Simulation summary

| Crystal | Symmetry | Method | Remark | Result |
|---|---|---|---|---|
| sodium aluminum silicide NaAlSi | No. 194 | GGA-PBEsol | without LO-TO splitting | highest optical phonon frequency at Γ 461 cm⁻¹ |
| ordered In0.75Ga0.25Te | No. 160 | r2SCAN+D3(BJ) | - | volumetric mass density 5.557 g/cm³; mean nearest-neighbour (NN) spacing 2.748 Å; lattice parameter a 4.253 Å; unit cell dimension c 52.91 Å; ⟨d_NN⟩ (Te site, 3-fold coordination) 2.804 Å |
| CoAsS | No. 31 | HSE06 hybrid DFT | - | calculated smallest valence-to-conduction band gap at the same k-point 1.875 eV |
| BeSe | P42/mnm | r2SCAN meta-GGA | - | lowest optical phonon frequency at Γ (imaginary shown as negative) 41.50 cm⁻¹; direction-averaged lattice contribution to the thermal conductivity at 300 K 39.23 W/(m K); lattice thermal conductivity perpendicular to the c axis at 300 K 31.67 W/(m K); c-axis phonon thermal conductivity κ_ph at T = 300 K 54.34 W/(m K); average lattice thermal conductivity of the isotopically pure crystal at 300 K 50.67 W/(m K) |
| Mn3NiAs | P-4m2 | HSE06 hybrid DFT | - | V/N 20.3 Å3/atom |
| indium thallium aluminum antimonide InTlAl3Sb5 | No. 44 | r2SCAN meta-GGA | - | calculated electronic band gap 0.60 eV |
| LuCu2 intermetallic | No. 227 | r2SCAN meta-GGA | - | mean density of states in a window of roughly ±0.2 eV centred on E_F 0.664 states/eV per atom; Drude ħω_p (rms average over x, y and z) 5.682 eV; directionally averaged resistivity–mean free path product 8.224 10⁻¹⁶ Ω m² |
| NbRh2Cu intermetallic | No. 123 | GGA-PBEsol | - | mean density of states in a window of roughly ±0.2 eV centred on E_F 0.246 states/eV per atom; mean Fermi velocity ⟨v_F⟩ 4.894 10⁵ m/s; Hill-averaged shear modulus G_H 109.3 GPa; isotropic Young's modulus in the Voigt–Reuss–Hill (VRH) scheme 285.7 GPa; elastic constant C11 351.5 GPa; elastic constant C12 169.0 GPa |